* hexagonal Ba1 Cu2 (P6/mmm, hexagonal), spin-orbit: if heavy: r2SCAN phonon-limited resistivity at 300 K along the most conductive direction (r2SCAN, with any spin-orbit correction) 15.07 micro-ohm cm, resistivity along the most resistive direction divided by that along the least resistive (r²SCAN, any spin-orbit correction included) 1.37, Ziman resistivity ρe-ph at T = 77 K (r²SCAN plus SOC correction, if any) 3.38 micro-ohm cm, relative increase in electron-phonon resistivity with temperature at 300 K in r²SCAN (spin-orbit correction included, if any) 0.345 % per K, electron Drude lifetime τD at T = 300 K from r2SCAN, with spin–orbit correction if any 17.3 fs, plasma energy ħω_p (r2SCAN) 4.13 eV
* tetragonal chromium monoboride, spin-orbit: if heavy: r2SCAN phonon-limited resistivity at 300 K along the most conductive direction (r2SCAN, with any spin-orbit correction) 12.92 micro-ohm cm, resistivity along the most resistive direction divided by that along the least resistive (r²SCAN, any spin-orbit correction included) 1.36, Ziman resistivity ρe-ph at T = 77 K (r²SCAN plus SOC correction, if any) 0.61 micro-ohm cm, relative increase in electron-phonon resistivity with temperature at 300 K in r²SCAN (spin-orbit correction included, if any) 0.467 % per K, electron Drude lifetime τD at T = 300 K from r2SCAN, with spin–orbit correction if any 16.6 fs, r2SCAN plasma energy including any spin-orbit correction 4.56 eV
* hexagonal C2 Mo1 Ti1 (P63/mmc, hexagonal), spin-orbit: if heavy: r2SCAN phonon-limited resistivity at 300 K along the most conductive direction (r2SCAN, with any spin-orbit correction) 29.34 micro-ohm cm, resistivity along the most resistive direction divided by that along the least resistive (r²SCAN, any spin-orbit correction included) 1.50, electron-phonon resistivity at 77 K in the Ziman approximation 1.92 micro-ohm cm, relative increase in electron-phonon resistivity with temperature at 300 K in r²SCAN (spin-orbit correction included, if any) 0.515 % per K, electron Drude lifetime τD at T = 300 K from r2SCAN, with spin–orbit correction if any 58.8 fs, r2SCAN plasma energy including any spin-orbit correction 1.59 eV
* hexagonal Be1 Si1 Ti1 (P63/mmc, hexagonal), spin-orbit: if heavy: r2SCAN phonon-limited resistivity at 300 K along the most conductive direction (r2SCAN, with any spin-orbit correction) 10.58 micro-ohm cm, resistivity along the most resistive direction divided by that along the least resistive (r²SCAN, any spin-orbit correction included) 1.42, Ziman resistivity ρe-ph at T = 77 K (r²SCAN plus SOC correction, if any) 0.97 micro-ohm cm, temperature coefficient of the phonon-limited resistivity at 300 K 0.436 % per K, electron Drude lifetime τD at T = 300 K from r2SCAN, with spin–orbit correction if any 32.7 fs, r2SCAN plasma energy including any spin-orbit correction 3.37 eV